At the WC level, the (0001) beta-silicon nitride surface (space group P63/m) (d_slab = 4.4 Å) shows an IP of 5.89 eV.

At the RPBE level, the (110) FePt2Ni surface (space group Pmmm) (d_slab = 8.6 Å) shows a computed band-gap energy of 0.00 eV.

At the PW91 level, Sc3InGa2Al2O12 (space group R3) (remark: doubtful) shows a hole eff. mass (directional harmonic avg.) of 2.286 m_0.

At the GGA-PBEsol level, Be2MgZn2O5 (space group Cm) shows an average bond length from Zn to its 4 closest atoms of 1.958 Å and an average bond length from Mg to its 4 closest atoms of 1.948 Å.

At the GGA-PBE level, a 2D sheet of MnFeCl4 (space group C2/m) (1L nanosheet) shows a computed band-gap energy of 0.00 eV.

At the rVV10 level, Hf3S2Se2Te2 (space group C2) shows a volume per atom of 27.4 Å³/atom.

According to GGA-PBE, the (001) Zr2Ag surface (space group I4/mmm) (d_slab = 18.2 Å) has a work function φ of 3.72 eV.

According to WC, In8TeSeS6 (space group Cm) (remark: doubtful: it includes the strain energy of another functional's geometry) has an energy of mixing ΔE_mix (reference states: In4SeS3 and In4TeS3, both in space group Pm) of 3.135 meV/atom.

At the GGA-PBEsol level, a neutral O-site vacancy (V_O) (next to 1 Sn and 1 Ti) in Ba2SnTiO6 (space group Amm2) (30-atom supercell, referenced to the pure elements) (remark: doubtful: it includes the strain energy of another functional's geometry) shows a formation energy of 3.97 eV.

At the rev-vdW-DF2 level, Se substituting for Te in zinc-blende CdTe (space group F-43m) (1 in 16) (remark: doubtful: it includes the strain energy of another functional's geometry) shows an energy of substitution of -0.30 eV.

According to HSE03, the (110) surface of rock-salt PbTe (space group Fm-3m) (9.1 Å film) has an E_vac − E_CBM of 3.75 eV. When PbTe (Fm-3m) is measured, the electron affinity is 4.6 eV.

At the LDA level, a Co-on-Cr substitution (Co_Cr) (next to 1 N) in Nb2Cr2CN (space group P4mm) (1/8 substitution) shows an energy of substitution of 0.64 eV.